First-principles data

SrAgSi [I-4m2], neutral nitrogen at an interstitial site, 30 atoms per supercell by HSEsol → DOS near EF (about ±0.4 eV) 0.430 states/eV per atom
Ir4Pt5 [I4/mmm] by MS0 → DOS near EF (about ±0.4 eV) 1.353 states/eV per atom
ZnIrF6 [R-3], neutral Zn-on-Ir antisite, 32-atom cell by DFT-PBEsol → DOS near EF (about ±0.4 eV) 0.421 states/eV per atom, spin polarization near the Fermi level -70.04 %, total spin magnetic moment of the cell 5 μB, largest single-site spin moment (m_max) 0.805 μB
LaPdTl [P31m] by r²SCAN-L → DOS near EF (about ±0.4 eV) 0.652 states/eV per atom
Ba5InSi2 [I4/mcm], neutral vacancy on the indium sublattice, 32 atoms per supercell by DFT-r2SCAN → DOS near EF (about ±0.4 eV) 0.723 states/eV per atom
Ta6FeRu [C2/m] by DFT-PBEsol → DOS near EF (about ±0.4 eV) 0.709 states/eV per atom
Mg3VRh4 [R-3m], copper substitutional on rhodium (next to 7 Mg, 6 Rh and 1 V), substitution level 1/16 by HSEsol → DOS near EF (about ±0.4 eV) 0.313 states/eV per atom
Ti2C (dititanium carbide) [I4_1/amd], lead substitutional on titanium, substitution level 1/16 by DFT-HSE06 → DOS near EF (about ±0.4 eV) 0.340 states/eV per atom